vdW-DF-cx run on NiAu5Pd2 (C222) (remark: doubtful: it includes the strain energy of another functional's geometry) finished: energy relative to the composition-weighted average of Ni3Pd and Au3Pd in their I4/mmm forms = 55.11 meV atom⁻¹
PBEsol run on Ni3Au3Pd2 (C222) finished: energy relative to the composition-weighted average of Ni3Pd and Au3Pd in their I4/mmm forms = 88.48 meV atom⁻¹, polycrystalline Poisson's ratio ν (Hill average) = 0.401, polycrystalline longitudinal sound velocity = 4.158 km/s, transverse sound velocity vt of the polycrystalline aggregate = 1.688 km/s, Debye temperature from elastic constants = 235.9 K